First-principles data

KH2SI (Pmma) by HSE06 hybrid DFT -> formation energy per atom -0.77 eV/atom
BaSrTa2N2S4 (I4mm) by SevenNet-0 (machine-learned potential) -> formation energy per atom -1.30 eV/atom
Ti₄TaRu₃Al₂ (P4mm, no. 99) by AM05 (remark: doubtful: it includes the strain energy of another functional's geometry) -> formation energy per atom -0.47 eV/atom
ThSe₂Cl₂ (C2/m, no. 12) by rVV10 -> formation energy per atom -1.72 eV/atom
SrMgO₄ (C2, no. 5) by r²SCAN+rVV10 (remark: doubtful: it includes the strain energy of another functional's geometry) -> formation energy per atom -1.93 eV/atom
YMn₂Sn₂ (I4/mmm, no. 139) by HSE06 hybrid DFT (remark: not the ground state) -> formation energy per atom -0.36 eV/atom
NbNiSn (P6₃/mmc, no. 194) by DFT-LDA (remark: doubtful: it includes the strain energy of another functional's geometry) -> formation energy per atom -0.23 eV/atom
BaPb2O3 (Immm) by MACE-MPA-0 (machine-learned potential) -> formation energy per atom -1.60 eV/atom
W₂RuCu (Cmmm, no. 65) by HSE06 hybrid DFT -> formation energy per atom 0.26 eV/atom
LaPb2 (I41/amd) by MACE-MPA-0 (machine-learned potential) -> formation energy per atom -0.29 eV/atom [experiment: LaPb2 (phase not stated): formation enthalpy = -180.8 kJ/mol (direct isoperibol calorimetry)]
PdNb2S4Te2 (C2/m) by HSE06+D3(BJ) -> formation energy per atom -0.89 eV/atom
TlGeSbCl₆ (P312, no. 149) by GGA-PBEsol -> formation energy per atom -0.91 eV/atom
Sr2Ca2Zn2BiAs3 (Cm) by PET-OMat-S (machine-learned potential) -> formation energy per atom -0.90 eV/atom
SrMgSe2 (R3m) by GGA-PBEsol -> formation energy per atom -1.57 eV/atom
Zr₂CN (Pmmn, no. 59) by GGA-PBEsol -> formation energy per atom -1.48 eV/atom
Hf₂MoN₃ (Immm, no. 71) by r2SCAN meta-GGA -> formation energy per atom -1.38 eV/atom